Calculated properties

- 4H-SiC in P63mc, Mg on C's site, 4H polytype, quasi-cubic (k) C site, charge +4, Mg relaxed off the site, like an interstitial beside a vacancy, no free-carrier scattering, 1e20 defects/cm³, averaged over directions: HSE06 (partly with r²SCAN force constants) + T-matrix and Boltzmann transport (remark: the same calculation in r2SCAN missed its lab check on dopants that give free carriers; the defect's scattering is probably a little low; from a small supercell, whose images affect the defect strongly; rough, as an atom is too loosely held to be harmonic) LTC at 300 K with the defect modelled solely by changes in interatomic force constants 145 W m⁻¹ K⁻¹